crystal	case	theory	remark	dNN(Sn–Al) [Å]	radial force constant of the shortest Sn–Al pair [eV/Å²]	distance from Sn to each of its 2nd to 4th closest Al neighbours [Å]	Sn–Al stretching force constant for the 2nd to 4th nearest Al atoms [eV/Å²]
B3 AlP	Sn dopant on a P site (SnP), net charge: +1, number of unpaired electrons: 2	r²SCAN	rough, as its electronic state depends on the k-points	2.57	7.6	2.70	2.9